DFT results

| crystal | space group | theory | remark | formation energy per atom [eV per atom] |
|---|---|---|---|---|
| Y2C3N6 | C2/m | r²SCAN | - | -1.01 |
| AgAlS2 | P3m1 | SCAN | doubtful: it includes the strain energy of another functional's geometry | -0.85 |